1. alpha-Al2O3 (R-3c, no. 167), C-on-Al substitution (C_{Al}): DD-RSH-CAM (remark: this method missed its lab check on levels) zero phonon line (hole capture at charge 0) 6.19 eV, relaxation energy (hole capture at charge 0) 2.49 eV, mean phonon energy (hole capture at charge 0) 101 meV, lower bound on the Huang Rhys factor (hole capture at charge 0) 24.8, classical barrier to nonradiative capture (hole capture at charge 0) 1.37 eV, emission peak if radiative (hole capture at charge 0) 3.70 eV
2. tetragonal ZrO2, Ru-on-Zr substitution (Ru_{Zr}): r2SCAN with HSE06 band edges zero phonon line (electron capture at charge +1) 3.13 eV, relaxation energy (electron capture at charge +1) 0.89 eV, mean phonon energy (electron capture at charge +1) 66 meV, lower bound on the Huang Rhys factor (electron capture at charge +1) 13.6, classical barrier to nonradiative capture (electron capture at charge +1) 1.41 eV, emission width at 300 K (electron capture at charge +1) 0.62 eV